Computed values

According to r2SCAN+rVV10, the etch step (*Ge)GeF3 + Br2(g) → *GeBr + GeBrF3(g) (Br2 breaking the last Ge-Ge back bond; once the site has reacted with 2 F2) on Ge(111), with one F on each top Ge atom (1.25 nm² cell) (remark: an adsorbed atom starts beneath the surface) has a zero-point energy correction to the pre-reaction adsorption energy of 0.02 eV and a zero-point vibrational energy correction to the overall reaction energy, separated reactants to separated products of 0.01 eV. At the r2SCAN+rVV10 level, the etch step (*Si)2SiBr2 + HBr(g) → (*Si)SiBr3 + *SiH (HBr breaking the Si-Si back bond; once the site has reacted with 1 HBr) on Si(111), with one H on each top Si atom (1.15 nm² cell) shows a ZPE correction to E$_{ads}$ (before reaction) of 0.03 eV.